DFT results

layered hexagonal (held flat) AlN with Ca on 12.5% of the cation sites and compensating vacancies on 4.17% of the N sites (stress-free, one quasi-random Al42Ca6N46 cell) was studied in r2SCAN (remark: not checked against measurements), where its a-axis lattice parameter equals 3.359 angstrom and its cell length c equals 4.280 angstrom.
Within r²SCAN+rVV10, a single Co adatom on Al(111) with Ag in a quarter of its top layer (remark: this method missed its lab check on metal adatoms; a lower site may have been missed; the adatom is metastable, as it's lower once it enters or rearranges the surface; functionals disagree on its spin; the added element's arrangement is assumed) is found to have an atomic adsorption energy with respect to the isolated atom (negative means binding) of -3.069 eV.
A surface Ir atom (bonded to O and 9 Ir, and to Cl of the adsorbate; 1.1 Å below the adsorbate-free surface's top heavy atom) beside intact adsorbed MoOCl4 on Ir(111)-(2×2) with 0.25 ML of O in fcc sites (coverage 0.98 per nm²) was studied in PBEsol ΔSCF on r²SCAN+rVV10 geometries (remark: its lab check passed, but had no case like this; at best metastable, as a reacted form is lower), where its Ir 4f7/2 BE (vs. EF, one-point calibration to experiment) equals 60.94 eV and its Ir 4f7/2 chemical shift referenced to the substrate's own Ir 4f7/2 line equals 0.13 eV.
MoF5* → MoF4* + F* on Si-terminated Mo3Si(110) with 8.9 Si/nm² preadsorbed (1.35 nm² cell) was studied in harmonic transition-state theory on r²SCAN+rVV10//rev-vdW-DF2 (remark: the same calculation in rev-vdW-DF2 missed its lab check on clean surfaces' barriers; may be too fast, as any rise to the separated fragments isn't counted), where its log10 kf(200 °C) in s⁻¹ equals 9.9, its log10 kf(300 °C) in s⁻¹ equals 10.5, its log10 kf(400 °C) in s⁻¹ equals 10.9 and its base-10 logarithm of the reactive sticking coefficient at 300 °C equals 0.0.